DFT results

Within transition-state theory on rev-vdW-DF2//r2SCAN+rVV10, the reaction Ru(dmbd)(CO)3 → Ru(dmbd)(CO)2* + CO (Ru(dmbd)(CO)3 = tricarbonyl(2,3-dimethylbutadiene)ruthenium) on bare noncrystalline HfO$_2$ (surface cell area 1.19 nm², p = 10 Pa) (remark: this method missed its lab check on sticking probabilities; a lower path may exist; one patch of a glass that a learned potential made) is found to have an Arrhenius parameter E$_a$ for the rate constant from the adsorbed state at 250 °C of 1.30 eV, a log10 of the rate constant from the adsorbed state in s⁻¹ at 250 °C of -0.5, a log10(k$_{rev}$/s⁻¹) at 250 °C of 9.8 and a log10 of the reaction probability at 250 °C of -10.4.